Crystal, System, Method, Remark, Initial-state contribution to the O 1s binding energy shift from the average over O atoms in the defect-free film [eV], Change in the atom's initial-state O 1s binding energy on introducing the defect [eV]
amorphous In-Zn-O with In:Zn = 2:1, "O atom (bonded to 4 In; to 3 In and 1 Zn without the defect; 2.08 Å from the defect) at an O vacancy holding one H (charge +1; as H on metal; the missing O was bonded to 3 In; nearest metals In at 2.1 Å, In at 2.2 Å, In at 2.5 Å, Zn at 3.1 Å and Zn at 3.1 Å)", r2SCAN, "not checked against measurements; a learned potential made the glass; without the cell's charged background, about 0.2 eV higher per unit of positive charge; with the core hole its sign may differ", 0.48, 0.48